First-principles data

| crystal | space group | case | method | remark | result |
|---|---|---|---|---|---|
| Al4BP5 | Cm, #8 | - | SevenNet-0 (machine-learned potential) | - | transverse speed of sound in a polycrystal 3.918 km/s; elastic Debye temperature 492.1 K |
| Bi4GeSnTe8 | C2/m, #12 | - | HSE06@PBE | - | calculated smallest direct gap 0.678 eV |
| SSeW | - | Cr substituting for W in a sheet, 25% Cr | LAK | doubtful | electron affinity 3.87 eV |
| Heusler TiRu2Al | Fm-3m | - | GGA-PBEsol | - | lattice constant a 6.024 Å; density 8.416 g/cm³; mean distance to the nearest neighbour 2.608 Å; shortest distance between two atoms 2.608 Å |
| CrMoN2 | P3m1, #156 | C substituting for N (site 1 of 4), 25% C | GGA-PBE | doubtful | lattice constant a 2.790 Å; lattice constant c 10.89 Å; mean distance from the doped site to its 6 nearest neighbours 2.056 Å; change in volume per atom 0.534 % |
| Al6P3As2Sb | C2 | neutral P vacancy (site 2 of 2), 36-atom cell | GGA-PBEsol | - | mean outward shift of the defect site's first shell of neighbours -0.176 Å; largest shift of a host atom 0.479 Å |
| SSn2Te | Cm, #8 | - | r²SCAN | - | calculated band gap 0.00 eV |
| CdCl2-type cobalt dichloride | - | free-standing 2D crystal, 2 layers | r²SCAN+rVV10 | - | largest spin moment on one atom 2.603 μB |
| AlGaP2 | R3m, #160 | neutral antisite Ga on the P sublattice (next to 1 Al and 3 Ga), 28-atom cell | PBEsol+D3(BJ) | doubtful: the moment doesn't fit the electron count, so bands are partly filled on this k-mesh | net spin moment of the cell 1.771 μB; largest spin moment on one atom 0.201 μB |
| HfTaC2 | P4/mmm | neutral C vacancy (next to 4 Hf and 2 Ta), 32-atom cell | GGA-PBEsol | - | density of states within about 0.4 eV of the Fermi level 0.261 states/eV per atom |
| SbAsP2 | P1 | sheet, 1 layer | PBE+D3(BJ) | doubtful | electron affinity 3.29 eV |
| PbZrO3 | P4mm | - | GGA-PBEsol | - | highest zone-centre vibration of the computed cell 801.2 cm⁻¹ |
| Bi3SbTe6 | Cm, #8 | free-standing 2D crystal, 1 layer | PBE+D3(BJ) | - | calculated smallest direct gap 1.172 eV |
| L12 scandium trialuminide | - | Ti substituting for Sc, 6.25% Ti | r²SCAN | - | density of states within about 0.4 eV of the Fermi level 0.305 states/eV per atom |
| As2Fe2K | I4/mmm, #139 | - | GGA-PBEsol | - | net magnetic moment 0.32 μB per atom |
| W3MoS2Se6 | P3m1 | Sb substituting for Se (site 6 of 6), 16.7% Sb | PBE+D3(BJ) | - | calculated gap between filled and empty levels 0.000 eV |
| C15 CaPd2 | Fd-3m | - | LAK | - | density of states within about 0.4 eV of the Fermi level 0.464 states/eV per atom |
| AgMg | Pm-3m, #221 | (110) surface plane, 11.4 Å film | EAM (force field) | - | surface energy 0.63 J/m² |
| FeNi | R-3m, #166 | neutral vacancy on the Ni sublattice, 32-atom cell, Ni-rich | LDA | doubtful: it includes the strain energy of another functional's geometry | formation energy 2.31 eV |
| Pb3SSe2 | Immm, #71 | neutral antisite Se on the Pb sublattice (site 2 of 2), 30-atom cell | r²SCAN | - | calculated widest gap near the Fermi level 0.560 eV; calculated gap between filled and empty levels 0.560 eV |
| GdNaO2 | I4_1/amd, #141 | - | GGA-PBE | - | largest spin moment on one atom 6.768 μB |
| F4FeNi | Cmmm, #65 | (010) surface plane, 10.1 Å film | GGA-PBEsol | - | mean distance to the nearest neighbour 2.009 Å; distance between the film's outermost nuclei 9.364 Å; shortest distance between two atoms 1.976 Å |
| Al3As4Bi2Ga3 | Cm, #8 | neutral antisite Ga on the As sublattice (site 2 of 2), 48-atom cell, from the pure elements | GGA-PBE | doubtful | formation energy 1.80 eV |
| In2NP | P-4m2, #115 | - | HSE03 | - | calculated band gap 0.00 eV |